Y2SiGe3 (C2221) by PET-OMAD-S (machine-learned potential) -> enthalpy of formation -0.60 eV atom⁻¹
Zn2SeTe (R3m) by DFT-HSE06 -> theoretical VBM–CBM gap 1.39 eV [expt.: ZnSe0.5Te0.5 (alloy, F-43m): band gap 2.12 eV]
Cs2ZnSnTe4 (I-42m) by r2SCAN+SOC -> m_h* (harmonic average over directions) 0.488 m_e
Sc3Zn2Ga (P-3m1) by PET-MAD-S 1.6 (machine-learned potential) -> enthalpy of formation -0.52 eV atom⁻¹
ScZn3 intermetallic (Pm-3m) by DFT-PBEsol -> enthalpy of formation -0.26 eV atom⁻¹
BeAl2SiAs4 (I-42m) by rMGGAC -> m_h* (harmonic average over directions) 0.304 m_e
barium platinum zinc germanide (BaPtZnGe2) (I-4m2) by PET-OMAD-S (machine-learned potential) -> atomic volume 20.8 Å^3/atom
Bi2O2Se (I4/mmm), +2% biaxial strain in the (100) plane by DFT-HSE06 -> theoretical VBM–CBM gap 0.94 eV